DFT results

Q: What does LAK give for InAlGaAs2P (Cm)?
A: The calculated bandgap energy is 1.22 eV.

Q: What does GGA-PBEsol give for Mg3PI3 (Pm, No. 6)?
A: The K_0 is 19 GPa.